compound; space group; case; functional; remark; result
the aqueous cleavage of the Hf-O bond of Hf(OH)3-OHf(OH)3 (a cluster model of HfO2) by water; -; no further explicit waters, etchant at 1 mol/L, hydrolysis; PBE0-D3(BJ)/SMD//B3LYP-D4; "this method missed its lab check; includes the metal's uptake of water; the metal may hold too few waters; forms with a further bridge, which can be much lower, were left out"; "Gibbs free energy of association of the separated reactants into the reactant complex at 25 °C -13.6 kJ/mol; Gibbs energy of the activated complex for hafnium–oxygen bond rupture minus that of the isolated reactants at 25 °C 33.4 kJ/mol; Gibbs free energy of the product complex relative to the separated reactants at 25 °C 28.3 kJ/mol"
HfZrO₄; Pc, no. 7; defect pair of C incorporated on the O sublattice and Mg incorporated on the Hf sublattice (CO–MgHf), an ordered alloy, in its lowest form at each charge; HSE; not checked against measurements; "(2+/-) transition level above the valence band 3.66 eV; d(ET − EV)/dp, +2/-1 level 3 meV/GPa; pressure coefficient of the (+2/-1) transition level relative to the conduction band, as depth below the CBM 8 meV/GPa"
HfN; Fm-3m; Sb migration by the vacancy mechanism, on Hf's site, paired with a vacancy of Hf; r²SCAN; not checked against measurements; vacancy–solute binding energy, positive for attraction 0.48 eV
[Sn(C₆H₄O₂)(OH)]⁻ dissolved in water; -; "trigonal pyramidal, singlet, ligand bound by 2 phenolic O; ligand, in any protonation state: catecholate"; ωB97M-V/SMD//B3LYP-D4 with 12 explicit outer waters; -; summed IAO partial charge of the outer waters -0.35 e